## free-standing defect-free h-BN monolayer with one Ag adatom, at 6% biaxial tensile strain
r2SCAN+rVV10 results
remark: this method missed its lab check
binding energy (at its deepest site, against the free atom, positive if bound): 0.34 eV
energy relative to the free atom (at the transition state for passing through): 5.69 eV
energy relative to bulk Ag (at its deepest site): 2.83 eV
energy relative to bulk Ag (at the transition state for passing through): 8.86 eV

## the gas-phase dissociation GeCl3(NMe2)⁻ → GeCl3 + NMe2⁻
ωB97M-V//ωB97X-D3(BJ) results
remark: not checked against measurements
dissociation energy at 0 K: 3.98 eV